SCAN+rVV10 predicts that Mo(Si) in copper(II) metasilicate in Pmma, orthorhombic (1 in 8) (remark: not the ground state; doubtful: it includes the strain energy of another functional's geometry) has a substitution energy of 4.66 eV.
TPSS gives a (11-20) slab of NaF3 in R-3m, rhombohedral (7.4 Å film) (remark: doubtful: it includes the strain energy of another functional's geometry) a surface energy of 0.20 J/m2.
r2SCAN meta-GGA gives CoNb2Si2 in C2/m, monoclinic a volume of 14.1 Å³/atom.
vdW-DF-cx predicts that a (1 1 0) slab of AlAgLa4 in P4/mmm, tetragonal (10.9 Å film) (remark: doubtful: it includes the strain energy of another functional's geometry) has a surface energy of 1.06 J/m2.
DFT (PBEsol) gives Cl substituting for S (next to 2 As) in As2S5 in Fdd2 (1 in 30) a net spin moment of the cell of 1 μB and a largest spin moment on one atom of 0.323 μB.
PET-OMAD-S (machine-learned potential) predicts that SnGaOs4W2 in P4/mmm, tetragonal has a volume of 15.0 Å³/atom.
HSE06 hybrid DFT predicts that Lu(Sr) in ordered Sr0.5Ca0.5N2 in C2, monoclinic (1 in 4) has a density of states within about 0.4 eV of the Fermi level of 0.334 states/eV per atom.
DFT (PBEsol) predicts that a (1 0 0) slab of CoCuBaF6 in C2, monoclinic (5.6 Å film) has a surface energy of 0.30 J/m2.
r2SCAN meta-GGA predicts that a (1 1 0) slab of GaTi3C in C2/m, monoclinic (5.9 Å film) has a density of states within about 0.2 eV of the Fermi level of 0.667 states/eV per atom.
DFT (PBEsol) predicts that a (001) thin film of InAu3 (about 10 Å thick, with Sb for the outermost In) has a mean distance to the nearest neighbour of 2.846 Å, a height between the outermost atoms of 8.403 Å and a distance from a replaced site to the nearest atom of the rest of the film of 2.864 Å.
TPSSh predicts that silicon(II) sulfide in Cmc2_1, orthorhombic (remark: doubtful: a label or description may not fit the structure that was computed) has a computed band gap of 0.71 eV.
v2-sregTM predicts that P(O) in anticotunnite dilithium oxide (25% P) (remark: doubtful) has a net spin moment of the cell of 0.250 μB and a largest spin moment on one atom of 0.109 μB.
r²SCAN+SOC gives Sn(Mg) in InMgCa in P4/nmm, tetragonal (1 in 16) a density of states within about 0.4 eV of the Fermi level of 0.454 states/eV per atom.
r²SCAN+rVV10 gives NaRb2AsF6 in Fm-3m, cubic a computed widest gap near the Fermi level of 5.008 eV and a computed gap between filled and empty levels of 5.008 eV.
HISS predicts that Al(As) in Zr3CAs in Cmcm, orthorhombic (1 in 6) has a density of states within about 0.4 eV of the Fermi level of 0.369 states/eV per atom.
EV93 predicts that a (0 0 1) slab of Cu5Ag4 in P-1, triclinic (17.5 Å film) has a density of states within about 0.2 eV of the Fermi level of 0.303 states/eV per atom.
r2SCAN meta-GGA predicts that a (100) thin film of PtZr2Si2Ge (about 8 Å thick (on the ordered crystal's own axes), with Ta for the outermost Ge) has a work function of 4.14 eV.
WC gives BaLi4As2 in R-3m, rhombohedral a hole mass (harmonic mean over directions) of 0.354 m_e.
WC gives NaCl-type scandium monosulphide a density of states within about 0.4 eV of the Fermi level of 0.542 states/eV per atom.
HSEsol gives Sb(Ge) (4-fold site) in IrBaGe3 in I4mm, tetragonal (1 in 15) a density of states within about 0.4 eV of the Fermi level of 0.295 states/eV per atom.
DFT (PBEsol) predicts that neutral V(N) (next to 4 Hf and 2 Ti) in ordered Hf0.25Zr0.25Ti0.5N in P4/mmm, tetragonal (32-atom cell, from the pure elements) has a formation energy of 3.50 eV.
DFT (PBEsol) gives a (0 1 0) slab of double perovskite NiMnIn2O6 (5.3 Å film) (remark: doubtful: the result may have an error that comes from the set-up or the analysis) a largest spin moment on one atom of 2.518 μB.
r2SCAN meta-GGA predicts that neutral Ir(i) in Sn4AgIr3Ba2 in P-4m2, tetragonal (30-atom cell) has a density of states within about 0.4 eV of the Fermi level of 0.597 states/eV per atom.
SOGGA gives Bi3Pd12Zr in P4/mmm, tetragonal (remark: doubtful: the average over energy may be far from the value at the Fermi level itself, and can even change the other way) a density of states within about 0.4 eV of the Fermi level of 0.537 states/eV per atom.